Calculated properties

* vacancy on a W site near the interface of amorphous HfO$_2$ on monolayer WSe$_2$, 3.2 Å into the monolayer WSe2 from interface 1, at a site bonded to 6 Se: HSE06+D3(BJ) (remark: one site in one model; the defect moves or rebonds away from this site; this method missed its lab check) isotropic Se-77 hyperfine coupling of the atom with the most spin (charge state +3) 11.4 MHz